Computed values

AgCd2CCl (space group No. 74), Cm atomic arrangement; r2SCAN+D3(BJ)-ATM; calculated band gap: 1.45 eV
Co3PdSi4 (space group No. 146); GFN1-xTB (tight binding); elastic stiffness constant C44: 60.16 GPa; isotropic Poisson ratio (VRH): 0.348; polycrystalline longitudinal sound velocity: 5.958 km s⁻¹; polycrystalline transverse sound velocity: 2.879 km s⁻¹; θ_D^el: 417.6 K
Mg2Sn2As3 (space group No. 160), -2% biaxial strain parallel to (10-10); DFT-PBE; cell volume per atom: 23.4 Å³ per atom
KNa2CuO2 (space group I4mm); GW (G₀W₀@PBE); calculated E_g^dir: 3.733 eV